HISS gives a defect pair of a B dopant on a Si site and a P dopant on a Si site in quartz (silica) in P3₂21, no. 154 (spin-polarized, total moment 0 μB at charge state 0 and 1 μB at charge state -1, not the lowest-energy structure but a metastable one at charge state 0) (remark: one charge is never the lowest (negative U); from an extrapolated curve; such values missed their lab check) a relaxation energy (charge -1, from the geometry of charge 0) of 4.44 eV and a Huang Rhys factor (charge -1, from the geometry of charge 0) of 95. DD-r2SCAN predicts that a Mg dopant on a Sc site in cubic scandium oxide (Sc sublattice position coordinated by 6 O atoms, mean separation 2.12 Å, total spin magnetization 2 μB (charge state +1), 1 μB (charge state 0)) (remark: the same atoms are lower as another defect; from an extrapolated curve; such values missed their lab check) has a relaxation energy (charge +1, from the geometry of charge 0) of 1.21 eV and a Huang Rhys factor (charge +1, from the geometry of charge 0) of 25. HSE06 gives Ba on Hf's site next to F on O's site in monoclinic HfO2 in P21/c (on the O site with 3 Hf neighbours at a mean 2.08 Å, net spin 0 μB at charge +1 and 1 μB at charge 0) (remark: one charge is never the lowest (negative U); from an extrapolated curve; such values missed their lab check) a relaxation energy (charge +1, from the geometry of charge 0) of 2.50 eV and a Huang Rhys factor (charge +1, from the geometry of charge 0) of 53. HSE06 gives an As dopant on an O site in m-zirconia (4-fold Zr-coordinated O site, mean distance 2.21 Å, total magnetic moment 0 μB for q = +3 and 1 μB for q = +2, metastable configuration for q = +2) (remark: it has rearranged away from the named sites; one charge is never the lowest (negative U); from an extrapolated curve; such values missed their lab check) a relaxation energy (charge +2, from the geometry of charge +3) of 0.74 eV and a Huang Rhys factor (charge +2, from the geometry of charge +3) of 16. HSE06 predicts that a defect pair of a substitutional Ge impurity and a N interstitial in silicon-I (spin-polarized, total moment 1 μB at charge state 0 and 0 μB at charge state -1, not the lowest-energy structure but a metastable one at charge state -1) (remark: such values missed their lab check) has a relaxation energy (charge 0, from the geometry of charge -1) of 0.24 eV, a Huang Rhys factor (charge 0, from the geometry of charge -1) of 12, an effective phonon energy (charge 0, along the 0/-1 configuration coordinate) of 19 meV, a relaxation energy (charge -1, from the geometry of charge 0) of 0.16 eV, a Huang Rhys factor (charge -1, from the geometry of charge 0) of 9.1 and an effective phonon energy (charge -1, along the 0/-1 configuration coordinate) of 18 meV. HSE06 gives a Ti dopant on a Hf site in ordered Hf₀.₅Zr₀.₅O₂ in Pc, no. 7 (total spin moment of 2 μB in the +2 charge state and 1 μB in the +1 charge state) (remark: the same atoms are lower as another defect; from an extrapolated curve; such values missed their lab check) a relaxation energy (charge +2, from the geometry of charge +1) of 1.14 eV and a Huang Rhys factor (charge +2, from the geometry of charge +1) of 30. r²SCAN predicts that Cu on Si's site in 3C-SiC in F-43m (net spin 2 μB at charge -1 and 1 μB at charge -2) (remark: the spin is unsure; such values missed their lab check) has a relaxation energy (charge -1, from the geometry of charge -2) of 0.24 eV, a Huang Rhys factor (charge -1, from the geometry of charge -2) of 4.0, an effective phonon energy (charge -1, along the -1/-2 configuration coordinate) of 48 meV, a relaxation energy (charge -2, from the geometry of charge -1) of 0.24 eV, a Huang Rhys factor (charge -2, from the geometry of charge -1) of 3.9 and an effective phonon energy (charge -2, along the -1/-2 configuration coordinate) of 49 meV. DD-r2SCAN predicts that a defect pair of a substitutional Ga impurity and a substitutional S impurity in germanium-I (total spin moment of 0 μB in the +1 charge state and 1 μB in the 0 charge state) (remark: depends on the cell's size; such values missed their lab check) has a relaxation energy (charge +1, from the geometry of charge 0) of 0.03 eV, a Huang Rhys factor (charge +1, from the geometry of charge 0) of 2.6, an effective phonon energy (charge +1, along the +1/0 configuration coordinate) of 13 meV, a relaxation energy (charge 0, from the geometry of charge +1) of 0.03 eV, a Huang Rhys factor (charge 0, from the geometry of charge +1) of 2.3 and an effective phonon energy (charge 0, along the +1/0 configuration coordinate) of 12 meV. r²SCAN predicts that a Tc dopant on a Si site in β-silicon nitride (total spin moment of 1 μB in the 0 charge state and 0 μB in the -1 charge state) (remark: such values missed their lab check) has a relaxation energy (charge 0, from the geometry of charge -1) of 0.63 eV, a Huang Rhys factor (charge 0, from the geometry of charge -1) of 12, an effective phonon energy (charge 0, along the 0/-1 configuration coordinate) of 43 meV, a relaxation energy (charge -1, from the geometry of charge 0) of 0.64 eV, a Huang Rhys factor (charge -1, from the geometry of charge 0) of 12 and an effective phonon energy (charge -1, along the 0/-1 configuration coordinate) of 44 meV. HSE06 predicts that a C dopant on a N site in h-boron nitride in P6₃/mmc, no. 194 (total spin moment of 0 μB in the +1 charge state and 1 μB in the 0 charge state) (remark: such values missed their lab check) has a relaxation energy (charge +1, from the geometry of charge 0) of 0.22 eV, a Huang Rhys factor (charge +1, from the geometry of charge 0) of 2.3, an effective phonon energy (charge +1, along the +1/0 configuration coordinate) of 60 meV, a relaxation energy (charge 0, from the geometry of charge +1) of 0.24 eV, a Huang Rhys factor (charge 0, from the geometry of charge +1) of 2.5 and an effective phonon energy (charge 0, along the +1/0 configuration coordinate) of 65 meV. HISS gives a H interstitial in zinc blende ZnTe (total spin moment of 1 μB in the 0 charge state and 0 μB in the -1 charge state) (remark: one charge is never the lowest (negative U); such values missed their lab check) a relaxation energy (charge -1, from the geometry of charge 0) of 1.77 eV. r²SCAN predicts that C on O's site next to a vacancy of O in β-Ga2O3 in C2/m (on the O site with 4 Ga neighbours at a mean 2.01 Å and the O site with 3 Ga neighbours at a mean 1.87 Å, net spin 1 μB at charge +3 and 0 μB at charge +2) (remark: one charge is never the lowest (negative U); the pair isn't bound at some charges; from an extrapolated curve; such values missed their lab check) has a relaxation energy (charge +3, from the geometry of charge +2) of 1.04 eV and a Huang Rhys factor (charge +3, from the geometry of charge +2) of 26. HISS predicts that a Ca dopant on an In site in bixbyite indium oxide (In sublattice position coordinated by 6 O atoms, mean separation 2.18 Å, total spin magnetization 2 μB (charge state +1), 1 μB (charge state 0)) (remark: the same atoms are lower as another defect; from an extrapolated curve; such values missed their lab check) has a relaxation energy (charge +1, from the geometry of charge 0) of 1.14 eV and a Huang Rhys factor (charge +1, from the geometry of charge 0) of 39. HSE06 predicts that a Mg dopant on a Ge site in alpha-quartz germanium dioxide (total spin moment of 1 μB in the -1 charge state and 0 μB in the -2 charge state) (remark: such values missed their lab check) has a relaxation energy (charge -1, from the geometry of charge -2) of 0.88 eV, a Huang Rhys factor (charge -1, from the geometry of charge -2) of 30, an effective phonon energy (charge -1, along the -1/-2 configuration coordinate) of 22 meV, a relaxation energy (charge -2, from the geometry of charge -1) of 1.18 eV, a Huang Rhys factor (charge -2, from the geometry of charge -1) of 41 and an effective phonon energy (charge -2, along the -1/-2 configuration coordinate) of 23 meV. HSE06 gives Sn on Ga's site next to interstitial H in wurtzite GaN in P63mc (net spin 1 μB at charge +1 and 0 μB at charge 0, in a metastable form at charge 0) (remark: one charge is never the lowest (negative U); such values missed their lab check) a relaxation energy (charge +1, from the geometry of charge 0) of 0.80 eV, a Huang Rhys factor (charge +1, from the geometry of charge 0) of 20, an effective phonon energy (charge +1, along the +1/0 configuration coordinate) of 35 meV, a relaxation energy (charge 0, from the geometry of charge +1) of 0.83 eV, a Huang Rhys factor (charge 0, from the geometry of charge +1) of 20 and an effective phonon energy (charge 0, along the +1/0 configuration coordinate) of 37 meV. r²SCAN predicts that Ti on La's site in hexagonal La2O3 in P-3m1 (net spin 0 μB at charge -1 and 1 μB at charge -2) (remark: the spin is unsure; a lower electronic state was found; from an extrapolated curve; such values missed their lab check) has a relaxation energy (charge -2, from the geometry of charge -1) of 0.77 eV and a Huang Rhys factor (charge -2, from the geometry of charge -1) of 25. r²SCAN gives a S-on-Zn antisite in zinc blende ZnS in F4̄3m, no. 216 (total spin moment of 1 μB in the +1 charge state and 0 μB in the 0 charge state) (remark: such values missed their lab check) a relaxation energy (charge 0, from the geometry of charge +1) of 0.64 eV. r²SCAN predicts that a defect pair of an Al dopant on a Ga site and the O self-interstitial in IGZO in P2/m, no. 10 (ordered-cation model, N↑ − N↓ equivalent to 0 μB at q = +2 and 1 μB at q = +1) (remark: one charge would lose its carrier to a band; from an extrapolated curve; such values missed their lab check) has a relaxation energy (charge +2, from the geometry of charge +1) of 0.78 eV and a relaxation energy (charge +1, from the geometry of charge +2) of 3.70 eV. HISS gives a Te dopant on an O site in wurtzite zinc oxide (total spin moment of 0 μB in the +6 charge state and 1 μB in the +5 charge state) (remark: the same atoms are lower as another defect; it has rearranged away from the named sites; one charge is never the lowest (negative U); an unsure charge correction; such values missed their lab check) a relaxation energy (charge +6, from the geometry of charge +5) of 2.67 eV. HISS gives a Na dopant on a Ga site in zinc blende gallium arsenide in F4̄3m, no. 216 (total spin moment of 0 μB in the 0 charge state and 1 μB in the -1 charge state) (remark: the spin is unsure; may be a broken-symmetry spin state; from an extrapolated curve; such values missed their lab check) a relaxation energy (charge 0, from the geometry of charge -1) of 0.29 eV and a Huang Rhys factor (charge 0, from the geometry of charge -1) of 25. r²SCAN predicts that a W dopant on an Al site in alpha-alumina (total spin moment of 1 μB in the +2 charge state and 2 μB in the +1 charge state) (remark: a lower state was found; such values missed their lab check) has a relaxation energy (charge +2, from the geometry of charge +1) of 1.13 eV, a Huang Rhys factor (charge +2, from the geometry of charge +1) of 14, an effective phonon energy (charge +2, along the +2/+1 configuration coordinate) of 71 meV, a relaxation energy (charge +1, from the geometry of charge +2) of 1.17 eV, a Huang Rhys factor (charge +1, from the geometry of charge +2) of 15 and an effective phonon energy (charge +1, along the +2/+1 configuration coordinate) of 68 meV.